Task: estimate the LDA on PBEsol geometries result for antisite disorder in Ni3Al [Pm-3m] (long-range order parameter 0.49, where 1 is ordered and 0 random, begun with parallel moments) (remark: any ferromagnetism of this host is weak, and may not be real).
Answer: mean absolute local magnetic moment 0.02 μ_B and maximum absolute atomic magnetic moment 0.17 μ_B

Q: What does r²SCAN+rVV10 give for a polar Pca2_1 ZrO2(001) slab between the (110) faces of two tungsten electrodes shorted together (8 cation planes thick, bcc W strained to fit the film, abrupt single-domain model, polarization counted from cubic fluorite, polarized from bottom to top, with one O moved from the film's outermost layer into the electrode at the top interface, one per 80 Å², neutral cell, planes counted from the interface that the polarization points away from) (remark: not checked against measurements)?
A: The average cation Bader charge in cation layer 7 is 2.67 e and the average cation Bader charge in cation layer 8 is 2.22 e.

Q: What does DFT (r2SCAN) give for niobium diffusion by exchange with a vacancy in Al3Ru2 [No. 139] (starting from Nb on Ru's site and a vacancy of Ru, whose lowest pair has Nb moved to Al's site)?
A: The QTAIM (Bader) net atomic charge of Nb at the saddle point is 0.32 e, the magnetic moment of Nb at the transition state is 0.57 μ_B, the relaxation volume at the saddle point is 12.3 Å3, the shortest Nb–Al separation in the transition-state geometry is 2.67 angstrom and the shortest Nb–Ru separation in the transition-state geometry is 2.70 angstrom.

Task: estimate the RPBE//r²SCAN+rVV10 result for the reaction OH(surface) + HBr(g) → Br(surface) + H2O(g) on AlN(10-10), with one OH on each top Al and one H on each top N, after replacing 6.5 OH per nm² by Br (0.93 nm² cell) (remark: not checked against measurements; the starting surface has a lower form).
Answer: mean differential reaction energy over the range from zero to this coverage 0.28 eV and mean reaction energy between 4.3 nm⁻² and this coverage 0.61 eV